compound & symmetry & method & result \\
\hline
PdAu2Sn6 & C2/m, monoclinic & r2SCAN & unscreened plasma energy of free electrons 4.16 eV; least unscreened plasma energy over polarisations 4.01 eV; lowest plasmon 12.36 eV; plasmonic quality −ε1/ε2 at 633 nm 0.28; sunlight absorbed by an opaque piece 31 %; daylight through a 10 nm film 14 % \\
VRh2Zn & P4/mmm & r2SCAN & unscreened plasma energy of free electrons 3.74 eV; lowest plasmon 13.75 eV; sunlight absorbed by an opaque piece 39 %; daylight through a 10 nm film 13 %; width of hyperbolic range 0.00 eV; mean interband ε2 from 800 to 2500 nm 42 \\
YTi2Nb & P4/mmm, tetragonal & r2SCAN & unscreened plasma energy of free electrons 3.15 eV; least unscreened plasma energy over polarisations 3.05 eV; lowest plasmon 15.85 eV; sunlight absorbed by an opaque piece 42 %; daylight through a 10 nm film 23 %; width of hyperbolic range 0.00 eV \\
LaPdPtSi & P4/nmm, tetragonal & r2SCAN & unscreened plasma energy of free electrons 4.46 eV; least unscreened plasma energy over polarisations 4.26 eV; lowest plasmon 12.38 eV; sunlight absorbed by an opaque piece 48 %; daylight through a 10 nm film 31 %; width of hyperbolic range 0.00 eV \\
AgGa3 & Pm-3m, cubic & r2SCAN & unscreened plasma energy of free electrons 10.39 eV; lowest plasmon 13.64 eV; plasmonic quality −ε1/ε2 at 633 nm 1.2; sunlight absorbed by an opaque piece 14 %; daylight through a 10 nm film 11 %; mean interband ε2 from 800 to 2500 nm 37 \\
Sr2CaIn2Bi4 & C2/m, monoclinic & r2SCAN+rVV10 & unscreened plasma energy of free electrons 3.15 eV; least unscreened plasma energy over polarisations 1.42 eV; lowest plasmon 11.21 eV; sunlight absorbed by an opaque piece 54 %; daylight through a 10 nm film 29 %; width of hyperbolic range 0.35 eV \\
Rh2Cu5 & C2/c, monoclinic & r2SCAN & unscreened plasma energy of free electrons 3.03 eV; least unscreened plasma energy over polarisations 2.60 eV; plasmonic quality −ε1/ε2 at 633 nm 0.42; sunlight absorbed by an opaque piece 33 %; daylight through a 10 nm film 18 %; width of hyperbolic range 0.00 eV \\
Ni3Zn2Ga & P-3m1 & r2SCAN & unscreened plasma energy of free electrons 6.60 eV; least unscreened plasma energy over polarisations 6.51 eV; lowest plasmon 14.32 eV; plasmonic quality −ε1/ε2 at 633 nm 0.45; sunlight absorbed by an opaque piece 37 %; daylight through a 10 nm film 40 % \\
Y5PdIn2 & Pbam & r2SCAN & unscreened plasma energy of free electrons 1.86 eV; least unscreened plasma energy over polarisations 1.55 eV; lowest plasmon 12.24 eV; plasmonic quality −ε1/ε2 at 633 nm 0.34; sunlight absorbed by an opaque piece 45 %; daylight through a 10 nm film 38 % \\
CaRu2GaC & Cmcm, orthorhombic & r2SCAN & unscreened plasma energy of free electrons 3.23 eV; least unscreened plasma energy over polarisations 2.14 eV; lowest plasmon 13.21 eV; plasmonic quality −ε1/ε2 at 633 nm 0.22; sunlight absorbed by an opaque piece 41 %; daylight through a 10 nm film 29 % \\
Zr8O2N3 & C2/m & r2SCAN & unscreened plasma energy of free electrons 2.73 eV; least unscreened plasma energy over polarisations 2.29 eV; lowest plasmon 14.52 eV; sunlight absorbed by an opaque piece 49 %; daylight through a 10 nm film 31 %; width of hyperbolic range 0.00 eV \\
Y3Ni2Cu & P4/mmm, tetragonal & r2SCAN & unscreened plasma energy of free electrons 5.06 eV; least unscreened plasma energy over polarisations 4.29 eV; lowest plasmon 10.31 eV; plasmonic quality −ε1/ε2 at 633 nm 0.30; sunlight absorbed by an opaque piece 41 %; daylight through a 10 nm film 44 % \\
InGa3Sn3 & R-3 & r2SCAN & unscreened plasma energy of free electrons 5.72 eV; least unscreened plasma energy over polarisations 5.54 eV; lowest plasmon 13.14 eV; plasmonic quality −ε1/ε2 at 633 nm 1.2; sunlight absorbed by an opaque piece 16 %; daylight through a 10 nm film 10 % \\
SrMgIr2Ga2 & P-3m1, trigonal & r2SCAN & unscreened plasma energy of free electrons 4.16 eV; least unscreened plasma energy over polarisations 1.91 eV; lowest plasmon 14.51 eV; plasmonic quality −ε1/ε2 at 633 nm 0.19; sunlight absorbed by an opaque piece 43 %; daylight through a 10 nm film 30 % \\
YZr3Rh4 & R-3m, rhombohedral & r2SCAN & unscreened plasma energy of free electrons 3.64 eV; least unscreened plasma energy over polarisations 3.20 eV; lowest plasmon 11.88 eV; sunlight absorbed by an opaque piece 43 %; daylight through a 10 nm film 28 %; width of hyperbolic range 0.00 eV \\
Sc3Pt3CuGe2 & P-62m, hexagonal & r2SCAN & unscreened plasma energy of free electrons 3.88 eV; least unscreened plasma energy over polarisations 2.65 eV; lowest plasmon 12.85 eV; sunlight absorbed by an opaque piece 45 %; daylight through a 10 nm film 29 %; width of hyperbolic range 0.00 eV \\
LaScAgIn & F-43m, cubic & r2SCAN & unscreened plasma energy of free electrons 2.43 eV; lowest plasmon 11.62 eV; sunlight absorbed by an opaque piece 47 %; daylight through a 10 nm film 34 %; mean interband ε2 from 800 to 2500 nm 36 \\
Pt5Zn4Al & P4/mmm & r2SCAN & unscreened plasma energy of free electrons 7.15 eV; least unscreened plasma energy over polarisations 6.39 eV; lowest plasmon 16.28 eV; plasmonic quality −ε1/ε2 at 633 nm 0.44; sunlight absorbed by an opaque piece 35 %; daylight through a 10 nm film 34 % \\
Ta3Nb2W & P2_1/m, monoclinic & r2SCAN & unscreened plasma energy of free electrons 6.96 eV; least unscreened plasma energy over polarisations 5.62 eV; lowest plasmon 22.57 eV; plasmonic quality −ε1/ε2 at 633 nm 0.05; sunlight absorbed by an opaque piece 33 %; daylight through a 10 nm film 26 % \\
CrZn8 & I4/mmm, tetragonal & r2SCAN & unscreened plasma energy of free electrons 6.96 eV; least unscreened plasma energy over polarisations 6.51 eV; lowest plasmon 13.05 eV; plasmonic quality −ε1/ε2 at 633 nm 0.69; sunlight absorbed by an opaque piece 26 %; daylight through a 10 nm film 16 % \\
La4PdIn12 & Im-3m, cubic & r2SCAN & unscreened plasma energy of free electrons 3.27 eV; lowest plasmon 11.75 eV; plasmonic quality −ε1/ε2 at 633 nm 0.62; sunlight absorbed by an opaque piece 32 %; daylight through a 10 nm film 21 %; mean interband ε2 from 800 to 2500 nm 54 \\
Ce3Ni2B2N3 & I4/mmm, tetragonal & r2SCAN & unscreened plasma energy of free electrons 3.01 eV; least unscreened plasma energy over polarisations 2.17 eV; lowest plasmon 13.96 eV; sunlight absorbed by an opaque piece 52 %; daylight through a 10 nm film 38 %; width of hyperbolic range 0.00 eV \\
IrAu2Sn4 & C2/m, monoclinic & r2SCAN & unscreened plasma energy of free electrons 5.07 eV; least unscreened plasma energy over polarisations 3.93 eV; lowest plasmon 14.03 eV; plasmonic quality −ε1/ε2 at 633 nm 0.16; sunlight absorbed by an opaque piece 36 %; daylight through a 10 nm film 20 % \\
AlSnSe2 & I4/mcm & r2SCAN+rVV10 & unscreened plasma energy of free electrons 3.64 eV; least unscreened plasma energy over polarisations 2.31 eV; lowest plasmon 2.16 eV; width of clear window above plasmon 0.00 eV; sunlight absorbed by an opaque piece 61 %; daylight through a 10 nm film 69 % \\